We ran DFT-LDA on Ti3Pt12Cu intermetallic (P4/mmm, no. 123) and found that its density of states within about 0.4 eV of the Fermi level is 0.592 states/eV per atom.
We ran DFT (r2SCAN) on the niobium tungsten carbide NbWC2 (Pmm2, no. 25) and found that its longest distance from W to its first shell of neighbours is 2.233 Å.